Computed values

Q: What does EAM (force field) give for A15 Ta₃Au (biaxially strained by -1.5% in the (110) plane)?
A: The strain energy is 5.617 meV/atom and the average of the two in-plane principal stresses (tension taken as positive) is -3.176 GPa.

Task: estimate the r2SCAN+rVV10 result for PtPdNiSi6 (Imm2).
Answer: DOS within ~0.2 eV of EF 0.269 states/eV per atom

Q: What does GGA-PBEsol give for Cd2STe (R3m) (+1% uniaxial strain along [1-100])?
A: The volume per atom is 29.4 Å3/atom.

Task: estimate the PET-MAD-S 1.6 (machine-learned potential) result for SrSnN₂ (No. 129).
Answer: ΔHf -0.46 eV/atom